DFT results

1. monoclinic Ru₄As₆BiP (Cm, monoclinic): PBEsol CBM effective mass 0.78 m0
2. tetragonal GaScLi₂Se₄ (I-4, tetragonal): r²SCAN CBM effective mass 0.74 m0
3. tetragonal HgK₂Te₂ (I4/mmm, tetragonal): rMGGAC CBM effective mass 0.41 m0
4. monoclinic Cd₅BeS₄Se₂ (Cm, monoclinic): optB88-vdW CBM effective mass 0.13 m0
5. tetragonal InLuN₂ (I4₁/amd, tetragonal): PBEsol CBM effective mass 0.14 m0
6. tetragonal SnTiS₄ (I-4, tetragonal): PBEsol CBM effective mass 0.65 m0
7. Rb2NaRhI5Br (Cm): PBEsol (remark: doubtful) CBM effective mass 0.80 m0
8. trigonal Hf₂ZrS₃Se₃ (P3m1, trigonal): HSE06+D3(BJ) CBM effective mass 0.55 m0
9. rhombohedral AlIn₂Sc₄N₇ (R3m, rhombohedral): r²SCAN CBM effective mass 0.51 m0
10. cubic Zn₃PbS₄ (P-43m, cubic): HISS+SOC CBM effective mass 0.52 m0
11. hexagonal SrSiTeO₆ (P-6c2, hexagonal): mBEEF CBM effective mass 0.59 m0
12. InGa3Sb4 (Pmm2): HSE06 CBM effective mass 0.03 m0
13. triclinic Al₂CdZnBr₈ (P1, triclinic): rVV10 CBM effective mass 0.54 m0
14. monoclinic AlGa₃P₂Bi₂ (C2, monoclinic): r²SCAN CBM effective mass 0.04 m0
15. PbSi5C6 (P31m): GFN1-xTB (tight binding) CBM effective mass 0.73 m0
16. triclinic ZnMgGeSe₃S (P1, triclinic): PBEsol CBM effective mass 0.19 m0
17. tetragonal Sr₂LiNS (P4/mmm, tetragonal): PBEsol (remark: doubtful: the gap is so narrow that the bands may be inverted) CBM effective mass 0.20 m0
18. monoclinic ZnHgCdSe₃ (Cm, monoclinic): r2SCAN+D3(BJ) CBM effective mass 0.06 m0
19. orthorhombic AlKRbF₅ (Pmmm, orthorhombic): r²SCAN CBM effective mass 0.64 m0
20. cubic VTlBa₂O₆ (Fm-3m, cubic): r²SCAN CBM effective mass 0.32 m0
21. Lu4N2TeSSe (Cm): r²SCAN CBM effective mass 0.56 m0
22. In7P5As2 (R3m): r²SCAN CBM effective mass 0.05 m0
23. triclinic VN₂F₄ (P-1, triclinic): rVV10 (remark: doubtful) CBM effective mass 9.01 m0
24. orthorhombic Ga₆PSb₅ (Pmm2, orthorhombic): r²SCAN CBM effective mass 0.03 m0
25. trigonal Mg₃HgSTe₃ (P3m1, trigonal): r²SCAN CBM effective mass 0.14 m0
26. tetragonal In₂S₂Se (I4₁md, tetragonal): r²SCAN CBM effective mass 0.28 m0
27. cubic Ga₃Ca₄LiN₆ (Im-3m, cubic): PBEsol CBM effective mass 0.25 m0
28. monoclinic Sn₂CdPbSe₄ (C2/m, monoclinic): r²SCAN CBM effective mass 0.18 m0
29. rhombohedral ZnCaBr₂ (R-3m, rhombohedral): MS-PBEl (remark: doubtful: it relaxed to a cell whose proportions differ from the given one's by over 8%) CBM effective mass 0.59 m0
30. Na2ZnSiSe2S2 (C2): HSE06 (remark: doubtful: it relaxed to a cell whose proportions differ from the given one's by over 8%) CBM effective mass 0.26 m0
31. monoclinic NaRbGe₂H₆ (Pm, monoclinic): r2SCAN+D3(BJ) CBM effective mass 0.44 m0
32. tetragonal ordered PbSe₀.₈Te₀.₂ (I4/mmm, tetragonal): r²SCAN CBM effective mass 0.16 m0